An O atom (bonded to 2 In and 1 Ga; to 2 In and 2 Ga without the defect; 2.57 Å from the defect) at an O vacancy holding one H (charge +1; as H on metal; the missing O was bonded to 1 In and 2 Ga; nearest metals Ga at 1.8 Å, Ga at 1.8 Å, In at 2.2 Å, Zn at 3.4 Å and In at 3.4 Å) in amorphous InGaZnO4 of low density (5.53 g/cm³) was studied in r²SCAN (remark: not checked against measurements; a learned potential made the glass; without the cell's charged background, about 0.2 eV higher per unit of positive charge; with the core hole its sign may differ), where its initial-state O 1s core-level binding energy shift relative to the O average in the defect-free film equals 0.38 eV and its defect-induced initial-state shift in the O 1s binding energy of the same atom equals 0.05 eV.